Task: estimate the r²SCAN ΔSCF on r²SCAN+rVV10 geometries result for a Zr atom (in C4H11N2Zr; bonded to 2 N and C, and to 2 O of the surface) of the adsorbed product of the step O-Zr(NMe2)3* → O-Zr(NMe2)(NMeCH2)* + HNMe2 (earlier: Zr(NMe2)4 binds at O-H and loses NMe2 as HNMe2) on hydroxylated monoclinic ZrO2(-111), with 4.5 bridging OH per nm² (coverage 0.75 per nm²) (remark: its lab check passed, but had no case like this; its calibration, in a metal, may not carry over; the product may have lower forms; less sure for a transition metal in a compound).
Answer: core-level Zr 3d5/2 binding energy (from the vacuum level of the adsorbate-free surface, calibrated to one measured line) 185.01 eV

Task: estimate the PBEsol ΔSCF on r²SCAN+rVV10 geometries result for a Zr atom (in C9H24N3Zr; bonded to 3 N, H and C, and to 2 O of the surface) of reacted Zr(NEtMe)4 (split into C9H24N3Zr (on Mo and O) and C3H8N (on Mo)) on Mo(110) with half a monolayer of O adsorbed at three-fold hollows in a (2×1) pattern (surface coverage 0.55 nm⁻²) (remark: its lab check passed, but had no case like this; its calibration, in a metal, may not carry over; other products may be lower; less sure for a transition metal in a compound).
Answer: core-level Zr 3d5/2 binding energy (from the Fermi level, calibrated to one measured line) 180.31 eV

Q: What does HSE06 ΔSCF on r²SCAN+rVV10 geometries give for a Zr atom (in C12H33N4Zr; bonded to 4 N, and to O of the surface) of reacted Zr(NEtMe)4 (turned into C12H33N4Zr (with H from the slab, on O)) on (0001) surface of β-Si₃N₄ with OH and NH coverages of 6.0 and 6.0 nm⁻² (surface coverage 0.67 nm⁻²) (remark: its lab check passed, but had no case like this; the surface is metastable, as it has a lower form; its calibration, in a metal, may not carry over; other products may be lower; less sure for a transition metal in a compound)?
A: The core-level Zr 3d5/2 binding energy (from the vacuum level of the adsorbate-free surface, calibrated to one measured line) is 185.69 eV.